Simulation summary

1. reaction Ti(N(CH3)2)2(Cp)* → Ti(N(CH3)2)(Cp)* + N(CH3)2* on Si/Ti-terminated C54-TiSi2(131) (axes a < b < c): harmonic transition-state theory on rev-vdW-DF2 (remark: this method missed its lab check on barriers; no saddle was found on the path) 200 °C forward rate constant, log10(k/s⁻¹) 13.0, 300 °C forward rate constant, log10(k/s⁻¹) 13.1, 400 °C forward rate constant, log10(k/s⁻¹) 13.1, 300 °C reverse rate constant per site at unit coverages, log10(k/s⁻¹) 5.9
2. tungsten semicarbide in P-31m, trigonal, N interstitial migration, at rest N takes a site of C and pushes that atom out, in the fastest direction, within the (001) plane: PBEsol + harmonic transition-state theory on rescaled r2SCAN geometries and vibrations (remark: not checked against measurements; the lowest interstitial has a host atom off its site, which may take a high barrier to reach; in the undisturbed crystal it would dissolve less, bind to vacancies more strongly and perhaps move faster; one saddle of the network is mostly a move of host atoms, with an assumed prefactor; most of the impurity would be trapped at vacancies, so a measured diffusivity would be lower; reaching this path from the most stable site may cost more) base-10 logarithm of the diffusivity D (m²/s) at 100 °C -24.2, base-10 logarithm of the diffusivity D (m²/s) at 400 °C -16.6, base-10 logarithm of the diffusivity D (m²/s) at 800 °C -13.1, apparent activation energy of the diffusion coefficient at 400 °C 1.25 eV, log10 D0 (D0 in m²/s, T = 400 °C) -7.2
3. bare (110)-oriented Mo, band of the antisymmetric C-H stretch of CH3 bonded to Mo and Si (2 modes per cell) at the reacting site before the step F* + SiMe3* → SiMe3F (earlier: SiMe3F dissociates at its bond to F), 1.1 nm² cell: r2SCAN+rVV10 mean bond length ⟨r⟩ of the stretching bonds 1.094 Å, longitudinal Cartesian force constant between the bonded atoms 30.3 eV/Å²
4. gaseous GeMe2(vinyl), name: dimethyl(vinyl)germanium: G0W0@ωB97X-D3(BJ)//ωB97X-D3(BJ) (remark: not checked against measurements) binding energy of occupied level 13, counted from the highest, with levels of like energy grouped 22.1 eV, binding energy of occupied level 14, counted from the highest, with levels of like energy grouped 22.6 eV, binding energy of occupied level 15, counted from the highest, with levels of like energy grouped 24.0 eV
5. near-interfacial silicon vacancy in a SiO2/Si0.5Ge0.5 heterostructure ((001) orientation, Si0.5Ge0.5 strained in plane to match silicon), 4.9 Å into the Si0.5Ge0.5 from interface 1, at a site bonded to 2 Ge + 2 Si: HISS (remark: one site in one model; one charge is only metastable; the defect moves or rebonds away from this site; a nearby site is lower; a lower state of another sort isn't counted; the same calculation in HSE06 missed its lab check) Et − Ev (-2/-3), Si0.5Ge0.5 1.14 eV
6. polar Pca2₁ HfO2 with cation-site fractions of 3.12% Ca and 3.12% W, stress-free, one quasi-random Hf30CaWO64 cell: r2SCAN+rVV10 (remark: not checked against measurements) isotropic aggregate bulk modulus, (KV + KR)/2 216 GPa, G_VRH 115 GPa
7. clean (001) face of HfO2 in the monoclinic phase, F atom (bonded to Si, and to Hf of the surface; F-Si 1.69 Å, F-surface Hf 2.34 Å; one of 2 alike) of intact adsorbed SiF4, coverage 0.95 per nm²: r2SCAN ΔSCF on r2SCAN+rVV10 geometries (remark: not checked against measurements; the surface is metastable, as it has a lower form; at best metastable, as a reacted form is lower; a bond of the surface opens) F 1s XPS chemical shift referenced to the F atom bonded to Si in the free SiF4 molecule -2.51 eV, initial-state contribution to the F 1s core-level shift relative to F bonded to Si in gas-phase SiF4 -0.41 eV, final-state contribution to the F 1s core-level shift relative to F bonded to Si in gas-phase SiF4 -2.10 eV
8. amorphous form of In2O3, O atom (of a hydroxyl; neighbours In at 2.15 Å (which has 6 O), In at 2.25 Å (6 O), In at 2.27 Å (6 O); H at 0.992 Å; 0.99 Å from the defect) at interstitial H (charge +1; as a hydroxyl; nearest metals In at 2.6 Å, In at 2.6 Å, In at 2.6 Å, In at 2.7 Å and In at 2.8 Å): r²SCAN (remark: not checked against measurements; a learned potential made the glass; without the cell's charged background, about 0.2 eV higher per unit of positive charge; with the core hole its sign may differ) initial-state contribution to the O 1s binding energy shift from the average over O atoms in the defect-free film 1.20 eV, initial-state O 1s core-level binding energy shift relative to the same atom in the defect-free structure 1.63 eV
9. hydroxyl-terminated α-Al2O3(0001) at a bridging OH coverage of 15.3 nm⁻², Al atom (in C2H5Al; bonded to 2 C, and to 2 O of the surface) of the adsorbed product of the step O-AlMe2* + O → O-AlMe(CH2)* + OH (earlier: AlMe3 monomer binds at O-H and loses Me as CH4), coverage 0.73 per nm²: r2SCAN on r2SCAN+rVV10 geometries (remark: the product may have lower forms) atoms-in-molecules (AIM) charge on Al in the ground state 2.38 e, final-state partial charge on Al from Bader analysis, including the charge of the core hole 2.62 e, screening electrons gained by the adsorbate with the core hole (Bader count, which overstates charge transfer) 0.28
10. bare MgO(100) modified by 2:1 F-for-O replacement (2.8/nm²), recoil ejection of MgF4 from the surface, kick along the outward normal to the group MgF4 as a whole with ligands that it shared with its neighbours, which has 4 F-Mg bonds to the surface and whose Mg is outermost, 1.41 nm² cell at 0 K, one trajectory after a recoil of 17.76 eV: r2SCAN molecular dynamics (remark: the fragment may still share charge with the slab where its flight was stopped) z(8.98 fs) − z(0) for MgF4 0.510 Å, z(19.59 fs) − z(0) for MgF4 1.07 Å, z(28.74 fs) − z(0) for MgF4 1.51 Å, z(40.22 fs) − z(0) for MgF4 2.01 Å, z(54.34 fs) − z(0) for MgF4 2.58 Å
11. rutile GeO2 in P42/mnm, Al on Ge's site next to Si on Ge's site, charge 0, spin 1/2, about Cs symmetry, nucleus: Si with 6 O at 1.75 to 1.94 Å, part of the defect, 1.94 Å from the atom with the most spin: DD-PBE0 on HSE06 geometries atomic spin population (Voronoi partitioning) -0.011 electrons
12. WF6(g) + B2H6(g) → W(s) + 2 BF3(g) + 3 H2(g): rev-vdW-DF2 (remark: this method missed its lab check, putting depositions too far uphill) reaction energy from total electronic energies -3.50 eV, free energy of reaction, ΔGr, at 200 °C and a partial pressure of 1 bar for each gas -5.57 eV, free energy of reaction, ΔGr, at 300 °C and a partial pressure of 1 bar for each gas -5.94 eV, free energy of reaction, ΔGr, at 400 °C and a partial pressure of 1 bar for each gas -6.31 eV
13. initially bare Au(100), after adsorbing 11.9 H per nm², 1.34 nm² cell: r2SCAN+rVV10 ⟨q_Bader⟩, added H, CN_Au = 2 -0.06 e, d_H-Au (avg.), added H bound to 2 Au 1.763 Å
14. reaction Ir(C2H4)2(Cp)* → Ir(C2H4)(Cp)* + C2H4* on Ir(211) precovered with 4.4 CO per nm², 1.82 nm² cell: r2SCAN+rVV10//rev-vdW-DF2 (remark: the same calculation in rev-vdW-DF2 missed its lab check on clean surfaces' barriers; the barrier may be far too high, as the path may not begin at the reactant's lowest pose; any barrier to entering the layer is left out) ETS relative to the gas-phase reactant -3.33 eV
15. ordered inverse spinel dizinc stannate in P4122, tetragonal, Ru on the Sn site: HSE shortest Ru–O bond length, q = +1 1.89 Å, off-center displacement of Ru (charge state +1) 0.00 Å, shortest Ru–O bond length, q = 0 1.96 Å, off-center displacement of Ru (charge state 0) 0.03 Å, shortest Ru–O bond length, q = -1 2.02 Å, off-center displacement of Ru (charge state -1) 0.05 Å
16. the gas-phase dissociative ionization e⁻ + Cr(CO)4(N2) → Cr(CO)3(N2) + CO⁺ + 2 e⁻: B2GP-PLYP-D3(BJ)//ωB97X-D3(BJ) (remark: this method's mean absolute error is over its lab check's limit) thermochemical threshold at 0 K 15.81 eV
17. rearranged form of amorphous SiO2 with OH, then modified (added HF: 2.8 per nm²), recoil ejection of SiF2 from the surface, kick along the outward normal to the group SiF2 as a whole, which has 2 Si-O bonds to the surface and whose Si lies 3.09 Å below the highest atom, 1.45 nm² cell at 0 K, one trajectory after a recoil of 20.83 eV, the departing fragment being the kicked atoms with any ligands that hung on them, less any that have broken away: r2SCAN molecular dynamics (remark: a learned potential made the glass) E⊥ of the departing fragment at 105.17 fs 0.07 eV
18. bare Si(100), with buckled dimers (p(2×2)), reaction AlMe2Cl → AlMeCl* + Me* (dissociative adsorption), 1.18 nm² cell: HSE06-D3(BJ)//r2SCAN+rVV10 (remark: its k-points omit Γ, so the gap may be too wide) calculated gap between the highest occupied and lowest unoccupied levels of the unreacted thin slab (surface states included) 0.80 eV, slab HOMO energy vs. vacuum before reaction -5.50 eV, position of the initial slab's lowest empty electronic state relative to E_vac -4.70 eV, calculated thin-slab Eg including surface states in the adsorbed-product state 1.00 eV
19. an intermediate of the gas-phase ligand exchange Cu(hfac)(cod) + BH3 → CuH(cod) + BH2OC(CF3)(CHC(CF3)(O)), singlet, with both the old and the new bonds; cod: 1,5-cyclooctadiene, hfac: hexafluoroacetylacetonate: r2SCAN-D4//ωB97X-D3(BJ) (remark: not checked against measurements) enthalpy at 298 K with respect to the infinitely separated reactants -86.8 kJ mol⁻¹
20. amorphous In-Zn oxide (In:Zn = 2:1), O atom (bonded to 3 In; to 2 In and 1 Zn without the defect; 3.57 Å from the defect) at an O vacancy holding one H (charge +1; as H on metal; the missing O was bonded to 3 In and 1 Zn; nearest metals In at 2.3 Å, In at 2.4 Å, In at 2.4 Å, Zn at 2.7 Å and In at 2.9 Å): r²SCAN (remark: such values missed their lab check; a learned potential made the glass; the structure isn't a minimum in HSE06; includes a lasting rearrangement of the glass; the sign means little, as η is near 1) oxygen-17 quadrupolar coupling C_Q 4.00 MHz, EFG tensor asymmetry 0.93
21. Ru(dmpd)2 adsorbed on Ru(0001) precovered with 7.5 CO per nm², 1.59 nm² cell, dmpd: 2,4-dimethylpentadienyl: rev-vdW-DF2 (remark: this method missed its lab check on clean surfaces) adsorption energy E_ads (negative = bound) -1.68 eV, adsorption energy difference from the bare surface (positive if weaker) -0.22 eV
22. V_O near the interface of amorphous Al2O3 deposited on monolayer MoS2, 2.1 Å into the amorphous Al2O3 from interface 1, total charge 0, reaction: the O vacancy + H2 → 2 H on its cations: HSE06+D3(BJ) (remark: one path at one site in one model; may include a change elsewhere in the stack; not checked against measurements) energy of the initial state with respect to the neutral site plus free H2 0.25 eV, relative energy of the transition state (zero: separated neutral site and H2 gas molecule) 0.80 eV, final-state energy relative to the isolated neutral site and gas-phase H2 -0.73 eV
23. H12Si108 model of a-Si:H with 10% H, reaction Si-H + H2S → Si-SH + H2 of one molecule with one Si-H bond, at one 1.49 Å bond picked for a low transition state, with the attacked Si bonded to 1 H and 3 Si, and the leaving H to 1 Si: rev-vdW-DF2 on r2SCAN+rVV10 geometries (remark: not checked against measurements; a learned potential made the glass; some cells of the glass have a lower form) E(pre-reaction complex) − E(empty glass) − E(free molecule) -0.53 eV
24. Na-doped monoclinic ZrO2 (P21/c) with Na on 6.25% of cation sites and charge-compensating vacancies on 4.69% of O sites, stress-free, one quasi-random Zr30Na2O61 cell: HSE06 on r2SCAN+rVV10 geometries (remark: not checked against measurements) calculated energy gap (counting any defect levels) 5.10 eV
25. TiCl4 + HBr → TiBrCl3 + HCl (gas-phase protonolysis): PBE0-D3(BJ)//ωB97X-D3(BJ) (remark: the same calculation in ωB97M-V missed its lab check on activation energies) ΔH‡ (298 K, singlet path, vs. separated reactants) 41.4 kJ mol⁻¹
26. amorphous GaZnO_x (Ga/Zn = 1/5), O atom (bonded to 1 Ga and 3 Zn; 2.45 Å from the defect) at an O vacancy (charge +2; the missing O was bonded to 1 Ga and 2 Zn; nearest metals Ga at 2.4 Å, Zn at 2.7 Å, Zn at 2.7 Å, Zn at 2.7 Å and Zn at 2.8 Å): r²SCAN (remark: not checked against measurements; a learned potential made the glass; without the cell's charged background, about 0.2 eV higher per unit of positive charge; with the core hole its sign may differ) initial-state contribution to the O 1s binding energy shift from the average over O atoms in the defect-free film 0.82 eV, initial-state O 1s core-level binding energy shift relative to the same atom in the defect-free structure 0.70 eV
27. (10-10)-oriented GaN functionalized with a single NH2 at every surface Ga site and a single H at every surface N site, reaction NH2* + MeOH → OMe* + NH3 (surface group's replacement), 0.99 nm² cell: transition-state theory on HSE06-D3(BJ)//r2SCAN+rVV10 (remark: not checked against measurements) base-10 log of the elementary-step rate constant, in s⁻¹, from the adsorbed initial state at 300 °C 2.2, base-10 log of the elementary-step rate constant, in s⁻¹, from the adsorbed initial state at 400 °C 3.6
28. atomic N adsorbed on bare diamond(100), with symmetric dimers (2×1), coverage 0.99 per nm²: r2SCAN+rVV10 E_def(surface) 0.16 eV, interaction energy of adsorbate and substrate frozen in their adsorbed geometries -4.06 eV, nonlocal vdW term of the adsorption energy -0.10 eV, change in zero-point vibrational energy on adsorption 0.10 eV, ω_max of the adsorbate (harmonic) 1214 cm⁻¹
29. IGZO in R3m, rhombohedral, Al on the Ga site, ordered model, neutral, 1e20 defects/cm³: PBEsol (partly with r2SCAN force constants) + T-matrix and Boltzmann transport (remark: the same calculation in r2SCAN missed its lab check; the real, disordered material conducts heat much less well) average phonon-defect scattering rate at 1.5 THz due to the mass difference only 0.20 ns⁻¹, average phonon-defect scattering rate at 3 THz due to the mass difference only 1.0 ns⁻¹
30. amorphous oxide with a metal composition of In:Ga:Zn = 1:4:1, Ga atom (bonded to 4 O; 3.30 Å from the defect) at an O vacancy holding one H (charge -1; as H on metal; the missing O was bonded to 3 Ga; nearest metals Ga at 1.5 Å, Ga at 2.1 Å, Ga at 2.4 Å, Ga at 3.7 Å and Ga at 3.8 Å): r²SCAN (remark: not checked against measurements; a learned potential made the glass; metals trap two of the electrons, and in HSE06 such forms are almost never as stable as charge +1; without the cell's charged background, about 0.2 eV higher per unit of positive charge; with the core hole its sign may differ) initial-state contribution to the Ga 1s binding energy shift from the average over Ga atoms in the defect-free film -0.20 eV, initial-state Ga 1s core-level binding energy shift relative to the same atom in the defect-free structure 0.11 eV
31. anatase titania, Al on the Ti site next to N on the O site, charge +4, C1 symmetry, local vibrational mode: the highest of 4: r²SCAN (remark: its lab check passed, but had no case like this; the structure may be metastable in r2SCAN) harm. freq. 1325 cm⁻¹, ν̃_harm (¹⁴N → ¹⁵N at the defect's N) 1300 cm⁻¹
32. β-Ga2O3 (C2/m) with As on 4.17% of the Ga sites (1.6×10²¹ cm⁻³), periodic array of neutral dopants, site beside 6 O, at the undoped r2SCAN lattice, site symmetry m: r²SCAN (remark: not checked against measurements; another form is close in energy, and other methods may prefer it) relaxed-cell strain along a 0.697 %, relative change in the b lattice constant if the cell were allowed to relax 0.417 %, lattice strain normal to a and b if the cell were freed 0.277 %, doping-induced linear strain coefficient β (ε = βN) 2.92 Å³, calculated lattice-strain component of ΔEg upon doping -0.109 eV